crystal; case; theory; remark; reaction enthalpy at 298 K [eV]
deposition of solid Mo from gaseous MoCl4 and CH3CH2OH by MoCl4 + 2 CH3CH2OH → Mo + 2 CH3CHO + 4 HCl, with all other species gaseous; -; ωB97M-V with measured sublimation enthalpies; this method missed its lab check; 0.92
reaction Ru(CH2CHCHCH2)(CO)3(g) + 1/3 (CH3)3CNH2(g) → Ru(s) + CH2CHCHCH2(g) + 5/6 CH3CCH(g) + 3/2 CO2(g) + 1/3 HCN(g); -; ωB97M-V with measured sublimation enthalpies; this method missed its lab check; 1.18
reaction Rh(cod)Cp(g) + 35/2 H2(g) → Rh(s) + 13 CH4(g); cod: 1,5-cyclooctadiene; ωB97M-V with measured sublimation enthalpies; this method missed its lab check; -13.26
reaction Mo(N(CH3)2)4(g) + 8 SiHCl3(g) → MoSi2(s) + 6 SiCl4(g) + 4 CH3NCH2(g) + 6 H2(g); -; ωB97M(2) with measured sublimation enthalpies and rev-vdW-DF2's formation energy of the solid; the same calculation in ωB97M-V missed its lab check; 0.82
reaction 7 Al(C2H5)3(g) + TiF4(g) → Al3Ti(s) + 4 Al(C2H5)2F(g) + 13 C2H4(g) + 13/2 H2(g); -; CCSD(T) with measured sublimation enthalpies and rev-vdW-DF2's formation energy of the solid; -; 7.53
reaction 8 Al(C2H5)3(g) + RuCl2(CO)3(g) → RuAl6(s) + 2 AlCl(g) + 12 C2H4(g) + 12 C2H6(g) + 3 CO(g); -; ωB97M-V with measured sublimation enthalpies and rev-vdW-DF2's formation energy of the solid; this method missed its lab check; 1.52
gas-to-solid reaction forming one NbSi2(s) from NbF5(g) and 13/2 SiH2I2(g), with 5/4 SiF4(g), 13/4 SiI4(g) and 13/2 H2(g) as by-products; -; CCSD(T) with measured sublimation enthalpies and rev-vdW-DF2's formation energy of the solid; -; -5.31
reaction Ir(CH2CHCH2)3(g) + 21/2 O2(g) → Ir(s) + 9 CO2(g) + 9/2 H2(g) + 3 H2O(g); -; CCSD(T) with measured sublimation enthalpies; -; -46.86
reaction NiCp(NO)(g) + SiH2Cl2(g) → NiSi(s) + 2/3 CpH(g) + 1/3 C2H2(g) + CO(g) + 1/6 H2(g) + 1/2 N2(g) + 2 HCl(g); -; ωB97M-V with measured sublimation enthalpies and rev-vdW-DF2's formation energy of the solid; this method missed its lab check; -1.81
reaction Ti(N(CH3)2)2Cl2(g) + 3 SiH2Cl2(g) → TiSi2(s) + 2 CH3NCH2(g) + SiCl2(g) + H2(g) + 6 HCl(g); -; ωB97M(2) with measured sublimation enthalpies and rev-vdW-DF2's formation energy of the solid; the same calculation in ωB97M-V missed its lab check; 8.08